Calculated properties

LaPdHg (P-62m) was studied in r2SCAN, where its unscreened plasma energy of free electrons equals 3.46 eV, its least unscreened plasma energy over polarisations equals 3.02 eV, its lowest plasmon equals 10.46 eV, its plasmonic quality −ε1/ε2 at 633 nm equals 0.37, its sunlight absorbed by an opaque piece equals 42 % and its daylight through a 10 nm film equals 36 %.
Ag1 Ir1 Pt1 (P4/nmm) was studied in r2SCAN, where its unscreened plasma energy of free electrons equals 5.96 eV, its least unscreened plasma energy over polarisations equals 4.78 eV, its plasmonic quality −ε1/ε2 at 633 nm equals 0.80, its sunlight absorbed by an opaque piece equals 25 %, its daylight through a 10 nm film equals 16 % and its width of hyperbolic range equals 0.00 eV.